DFT results

[HSE06] rutile O2Sn, Zn_Sn, charge -1, spin 1/2, about Cs symmetry, nucleus: Zn with 6 O at 2.01 to 2.28 Å, part of the defect, 2.28 Å from the atom with the most spin (remark: the isotropic part lacks core polarization): principal ⁶⁷Zn hyperfine value (smallest in size) = -4.22 MHz, principal ⁶⁷Zn hyperfine value (middle in size) = -4.52 MHz, principal ⁶⁷Zn hyperfine value (largest in size) = -4.96 MHz